First-principles data

formula, theory, remark, hopping diffusion barrier in the easiest direction [eV], barrier for exchange with a surface atom [eV]
single Cu adatom on Cu(100) under 1.5% biaxial tensile strain, DFT (PBEsol), not checked against measurements, 0.666, 0.756